Calculated properties

With r2SCAN+rVV10, we obtain for the etch step (*O)SiF3 + H(g) → *O• + SiHF3(g) (H• breaking the last Si-O back bond, from the Si side; once the site has reacted with 1 HF) on α-quartz SiO$_{2}$(0001) with 9.7 × 10¹⁴ F atoms/cm² (in-plane cell area of 1.44 nm²) (remark: not checked against measurements) an initial-state adsorption energy E$_{ad}$ (negative for binding) of -0.04 eV, a reaction energy ΔE$_{r}$ (free reactants → free products) of 2.09 eV, a final-state energy relative to the separated reactants (products still adsorbed) of 1.60 eV and an E$_{des}$ of the gaseous product of 0.50 eV.